magnesium copper oxide Mg4CuO5 (space group I4/mmm, no. 139), Ag_Cu center, substituted fraction x = 1/5
functional: MACE-MPA-0 (machine-learned potential)
energy of substitution: 1.12 eV

hexagonal ZrO (space group P-62m), In substituting for Zr (6-fold site), 1 in 18
functional: SOGGA
remark: doubtful: it includes the strain energy of another functional's geometry
energy of substitution: 4.04 eV

WMoSe3Te (space group P-3m1, no. 164), I_Te center, substituted fraction x = 1/8
functional: HSE06+D3(BJ)
remark: doubtful: it includes the strain energy of another functional's geometry
energy of substitution: 1.13 eV

Heusler TiCu2Al, Nb_Cu center, substituted fraction x = 1/16
functional: PET-MAD-S 1.6 (machine-learned potential)
energy of substitution: 1.15 eV

zirconium monosulfide (space group I41md, no. 109), Sn_Zr center, substituted fraction x = 1/18
functional: MS1
remark: doubtful: it includes the strain energy of another functional's geometry
energy of substitution: 3.96 eV

calcium zinc nitride Ca3ZnN (space group Pm-3m, no. 221), O_N center, substituted fraction x = 1/8
functional: MACE-MPA-0 (machine-learned potential)
energy of substitution: -3.77 eV

SnSb2Te4 (space group R-3m), P substituting for Sb, 1 in 8
functional: MACE-MPA-0 (machine-learned potential)
remark: doubtful: it includes the strain energy of another functional's geometry
energy of substitution: 1.01 eV

D019 Ti3In, Cd_In center, substituted fraction x = 1/6
functional: PET-OMat-S (machine-learned potential)
energy of substitution: 0.69 eV

Ti-Pt-Cu compound TiPtCu4 (space group F-43m, no. 216), Ta_Ti center, substituted fraction x = 1/4
functional: r2SCAN+SOC
energy of substitution: 0.55 eV

pentaniobium trisilicide (space group Fmmm, no. 69), Pb_Nb center (4-fold site), substituted fraction x = 1/20
functional: r2SCAN+rVV10
energy of substitution: 5.10 eV

hafnium niobium titanium oxide HfNb2TiO8 (space group Pm, no. 6), F_O center (site 4 of 8), substituted fraction x = 1/16
functional: GGA-PBEsol
remark: doubtful
energy of substitution: 0.83 eV

AlB2-type ScB2 (space group P6/mmm), Cl substituting for B, 1 in 16
functional: GGA-PBEsol
energy of substitution: 2.68 eV

Ba3Ge2Si2 (space group Immm, no. 71), Ga_Si center, substituted fraction x = 1/10
functional: PET-OMAD-S (machine-learned potential)
energy of substitution: -0.19 eV

rocksaline MgMoN2, Be_Mg center, substituted fraction x = 1/8
functional: HSE
energy of substitution: 1.42 eV

SnSi2As4 (space group P-42m, no. 111), Bi_Sn center, substituted fraction x = 1/4
functional: SCAN
remark: doubtful: it includes the strain energy of another functional's geometry
energy of substitution: 0.89 eV

Sc3FeSi3 (space group C2/m), Ta substituting for Sc (10-fold site), 1 in 18
functional: MACE-MPA-0 (machine-learned potential)
energy of substitution: 0.74 eV

Y4GeBiSe2 (space group P2/m), Sn substituting for Bi, 1 in 4
functional: GGA-PBEsol
energy of substitution: 0.33 eV

chalcopyrite silver gallium selenide, Re_Ga center, substituted fraction x = 1/8
functional: SCAN+rVV10
remark: doubtful: it includes the strain energy of another functional's geometry
energy of substitution: 3.68 eV

Pt-Cu compound Pt7Cu (space group Fm-3m, no. 225), Co_Cu center, substituted fraction x = 1/4
functional: HSE
remark: doubtful: it includes the strain energy of another functional's geometry
energy of substitution: -1.21 eV

LaPS (space group Pnma), Sb substituting for P, 1 in 8
functional: GGA-PBEsol
energy of substitution: 0.51 eV

chromium tungsten nitride CrWN2 (space group Cm, no. 8), In_Cr center, substituted fraction x = 1/8
functional: r²SCAN
remark: doubtful: it includes the strain energy of another functional's geometry
energy of substitution: 3.34 eV

USeO5 (space group P21/m, no. 11), P_O center (site 1 of 3), substituted fraction x = 1/20
functional: MACE-MPA-0 (machine-learned potential)
remark: doubtful: it includes the strain energy of another functional's geometry
energy of substitution: 4.24 eV

Sc7CoCl12 (space group R-3), Ca substituting for Sc (next to 5 Cl and 1 Co), 1 in 14
functional: r2SCAN+rVV10
remark: doubtful: it includes the strain energy of another functional's geometry
energy of substitution: -0.06 eV

C14 HfMn2, vanadium atom occupying a Hf lattice site, substituted fraction x = 1/12
functional: r²SCAN
remark: doubtful: the cells may be in different spin or electronic states, so their differences needn't come from the stated change
energy of substitution: 0.43 eV